PBEsol predicts that Co2LiSi (space group Fm-3m) has an elastic stiffness constant C44 of 141.0 GPa, a νH of 0.227, a longitudinal wave velocity of the polycrystalline aggregate of 7.467 km s⁻¹, a speed of sound (shear waves, polycrystal) of 4.436 km s⁻¹ and an elastic Debye temperature θD of 681.9 K.
optPBE-vdW predicts that Mn4Ir3PtSn4 (space group P-43m) (spins parallel) has a magnetic moment per atom of 1.19 μB per atom.
vdW-DF gives tetragonal Pt₄Sc₅Si (space group P4/mmm) (remark: doubtful) a DOS within ~0.2 eV of EF of 0.566 states/eV per atom.
PBEsol predicts that cubic Pt₃NiSi₈ (space group Pm3̄m) (-1.2% biaxial strain in the (110) plane) (remark: doubtful: two programs disagree under PBEsol) has a real part of the complex refractive index at 193 nm of 1.927.
PET-OMat-S (machine-learned potential) predicts that Rh3Au5 (space group I-4m2) has a V/N of 16.4 Å³/atom.
PBEsol predicts that MoP2 (space group Cmc21) has a formation enthalpy of -0.64 eV per atom.
vdW-DF-C09 predicts that Ta5Mn4Ni (space group P4/mmm) has a DOS within ~0.2 eV of EF of 0.622 states/eV per atom.
LDA gives hexagonal Al₃Co₆Y₂B (space group P6̄m2) (on the lattice of Y2Ir6Al3B) a DOS within ~0.4 eV of EF of 1.267 states/eV per atom and a largest local spin magnetic moment μ_spin of 0.000 Bohr magnetons.
PBEsol gives Ba3InO (space group Pm-3m) a formation enthalpy of -1.30 eV per atom.
MACE-MPA-0 (machine-learned potential) gives C15 Co₂Zr (space group Fd3̄m) (+1.5% biaxial strain in the (001) plane, other dimensions held) an E_strain of 6.691 meV/atom and an average in-plane normal stress (+ tensile, − compressive) of 4.963 GPa.
optB88-vdW predicts that 2H-TaLiSe₂ has a lowest q = 0 optical phonon frequency ν_opt (minus sign if imaginary) of 40.22 cm⁻¹.
PBEsol gives rhombohedral Co₃VSe₆ (space group R3̄) a largest local spin magnetic moment μ_spin of 1.331 Bohr magnetons.